DFT results

a-InGaZnO (In:Ga:Zn = 3:2:1), In atom (bonded to 6 O; 3.79 Å from the defect) at interstitial H (charge +1; as a hydroxyl; nearest metals Ga at 2.5 Å, In at 2.6 Å, In at 2.7 Å, In at 2.8 Å and In at 2.8 Å) | HSE06 on r²SCAN geometries (remark: such values missed their lab check, which had only other elements; a learned potential made the glass) | quadrupole coupling C_Q of ¹¹⁵In: 179 MHz
amorphous InGaO_x (In/Ga = 2/1), In atom (bonded to 7 O; to 6 O without the defect; 2.63 Å from the defect) at interstitial H (charge -1; as a hydroxyl; nearest metals In at 2.6 Å, In at 2.6 Å, Ga at 2.8 Å, Ga at 2.9 Å and In at 2.9 Å) | LAK on r²SCAN geometries (remark: such values missed their lab check, which had only other elements; a learned potential made the glass; it may ionize in a larger cell; metals trap two of the electrons, and in HSE06 such forms are almost never as stable as charge +1; includes a lasting rearrangement of the glass; the sign means little, as η is near 1) | quadrupole coupling C_Q of ¹¹⁵In: 151 MHz